Computed values

Within HSE12s, the (11-20) surface of LiSrZnF6 (space group P312) (5.1 Å film) is found to have a workfunction of 10.0 eV.